{"formula": "Ga2Mg2S5", "case": "two-dimensional crystal, two monolayers stacked with a 180° twist, sulfur above sulfur", "xc": "rVV10", "VBM depth below vacuum [eV]": 5.69}
{"formula": "tetragonal ordered Co3Al0.5Ga0.5", "sg": "P4/mmm", "case": "1:1 superlattice", "xc": "DFT-LDA", "N(E) within ~0.4 eV of EF [states/eV per atom]": 1.443, "near-EF spin polarization [%]": -47.58, "maximum atom-resolved spin moment [Bohr magnetons]": 1.458}
{"formula": "trigonal Mn6O", "sg": "P-31m", "xc": "HSE", "computed bandgap energy [eV]": 0.00}
{"formula": "orthorhombic ordered Zr0.5Ti0.5TaCo", "sg": "Cmmm", "case": "1:1 superlattice", "xc": "GGA-PBEsol", "mean atomic volume [A^3/atom]": 15.3}
{"formula": "orthorhombic IrNb2PtSi2", "sg": "Pmc2_1", "case": "1:1 superlattice", "xc": "PET-OMat-S (machine-learned potential)", "elastic Debye temperature θD [K]": 402.1}
{"formula": "trigonal In2LaPd2Sc", "sg": "P-3m1", "xc": "GGA-PBEsol", "N(E) within ~0.4 eV of EF [states/eV per atom]": 0.682}
{"formula": "monoclinic LaP4ScZr2", "sg": "P2_1/m", "case": "2:2 superlattice", "xc": "HSE", "N(E) within ~0.4 eV of EF [states/eV per atom]": 0.286}
{"formula": "orthorhombic BCVW", "sg": "Pmn2_1", "case": "1:1 superlattice", "xc": "rev-vdW-DF2", "N(E) within ~0.4 eV of EF [states/eV per atom]": 0.347}
{"formula": "orthorhombic CoCu2", "sg": "Cmcm", "xc": "r²SCAN", "N(E) within ~0.4 eV of EF [states/eV per atom]": 0.602, "near-EF spin polarization [%]": -51.74, "maximum atom-resolved spin moment [Bohr magnetons]": 1.851}
{"formula": "orthorhombic CaMgPb2Sr2", "sg": "Pmc2_1", "case": "1:1 superlattice", "xc": "SevenNet-0 (machine-learned potential)", "formation energy from the elements [eV/atom]": -0.52}
{"formula": "orthorhombic Gd2NiZn3", "sg": "Pmm2", "xc": "GGA-PBEsol", "formation energy from the elements [eV/atom]": -0.37}
{"formula": "tetragonal CoFe2Ni4W", "sg": "P4/mmm", "case": "1:1 superlattice", "xc": "HSE12s", "net magnetization [μB/atom]": 1.39}